Calculated properties

PbU [#141] / DFT-r2SCAN / U 6d contribution to N(EF) in states per eV per U atom 0.68 / U 5f contribution to N(EF) in states per eV per U atom 0.82 / Pb 6s contribution to N(EF) in states per eV per Pb atom 0.034 / Pb 6p contribution to N(EF) in states per eV per Pb atom 0.36
Pt2Pd3Ba [#191] / DFT-r2SCAN / Ba 5d contribution to N(EF) in states per eV per Ba atom 0.16 / Pd 4d contribution to N(EF) in states per eV per Pd atom 0.86 / Pt 5d contribution to N(EF) in states per eV per Pt atom 0.76